{"formula": "inverse spinel O4SnZn2", "sg": "P4122, No. 91", "case": "interstitial K", "xc": "DD-RSH-CAM + a hydrogenic model with r2SCAN's band mass", "remark": "a lower state may be missing; the host's gap may be too wide; this method missed its lab check", "transition level above valence band (+1/0) [eV]": 4.75, "transition level below conduction band (+1/0) [eV]": 0.03}
{"formula": "vanadium–iodine neutral-atom pair in isolation", "case": "lowest state found, E(AB) − E(A) − E(B)", "xc": "scalar-relativistic r2SCAN", "remark": "not checked against measurements; r2SCAN's free V atom has a configuration that isn't the lowest in CCSD(T)", "interaction energy (1.6 Å apart) [eV]": 14.28, "interaction energy (1.8 Å apart) [eV]": 4.452, "interaction energy (2 Å apart) [eV]": -0.258, "interaction energy (2.2 Å apart) [eV]": -2.378}
{"formula": "ZrCl4 on bare TiN(111) (Ti termination)", "case": "1.08 intact molecules per nm²", "xc": "r2SCAN+rVV10", "remark": "partly dissociated, with a bond stretched by over 18%; may include a change of the slab's magnetic state; the slab's magnetism is unchecked; the slab's magnetism is probably much exaggerated; at best metastable, as a reacted form is lower in r2SCAN+rVV10", "deformation energy of the surface [eV]": 0.24, "deformation energy of the adsorbate [eV]": 5.21, "interaction energy of the deformed adsorbate and surface [eV]": -10.33, "nonlocal dispersion term of the adsorption energy [eV]": -0.79, "zero-point energy change on adsorption [eV]": 0.01, "highest harmonic wavenumber of the adsorbate [cm-1]": 317}
{"formula": "MoOCl3* + Si(CH3)3* → MoOCl2* + SiCl(CH3)3* on Mo(110)", "xc": "harmonic transition-state theory on optB88-vdW//rev-vdW-DF2", "remark": "the same calculation in rev-vdW-DF2 missed its lab check on barriers; only an estimate, as no saddle converged", "log10 of the forward rate constant in s⁻¹ (200 °C, per site at unit coverages)": -7.6, "log10 of the forward rate constant in s⁻¹ (300 °C, per site at unit coverages)": -4.1, "log10 of the forward rate constant in s⁻¹ (400 °C, per site at unit coverages)": -1.7, "log10 of the backward rate constant in s⁻¹ (300 °C, per site at unit coverages)": 3.8}